Formula  Space group  Case  Functional  Ionization potential [eV]
trigonal CaBi2O6  P-31m, trigonal  (0001) facet, terminated by a half layer of Ca over 3 O, from the bulk band edges  HSE  7.27
InAlN2  Pmc21  (100) surface, ending in InN over AlN, from the bulk band edges  HSE  5.46
trigonal Na3InCl6  P-31c, trigonal  (0001) facet, terminated by Na over 3 Cl, from the bulk band edges  HSE  9.80
hexagonal K5AuP2  P6_3/mmc, hexagonal  (0001) facet, terminated by K over P, from the bulk band edges  HSE  2.07
cubic ordered Ga0.25Al0.75N  P-43m, cubic  (110) facet, terminated by GaAlN2 over Al2N2, from the bulk band edges  r²SCAN  6.40
monoclinic Cu2Fe2Ge4O13  P2_1/m, monoclinic  (100) facet, terminated by O over a half layer of Ge, 2 O, a half layer of Ge, a half layer of Ge and Ge, from the bulk band edges  r²SCAN+U  7.29
monoclinic Ba2TaN3  C2/c, monoclinic  (001) facet, terminated by N over Ba, from the bulk band edges  HSE  4.37
orthorhombic YTi2O5  Pmmn, orthorhombic  (021) facet, terminated by O (out of TiO) over O, Ti (out of TiO) and O, from the bulk band edges  r²SCAN  4.84
triclinic Y2Co(SO4)2(TeO3)2  P-1, triclinic  (010) facet, terminated by O over O and OTe, from the bulk band edges  HSE  7.46
monoclinic VB2O4  C2/c, monoclinic  (010) facet, terminated by VO2 over 2 B, from the bulk band edges  HSE  5.24
rhombohedral AgCoF3  R-3c, rhombohedral  (11-20) facet, terminated by 2 F over F, from the bulk band edges  r²SCAN+U  6.52
rhombohedral ordered Hg0.5Cd0.5S  R3m, rhombohedral  (01-18) facet, terminated by HgS (out of HgCdS2) over HgCdS2, from the bulk band edges  r²SCAN+rVV10  6.09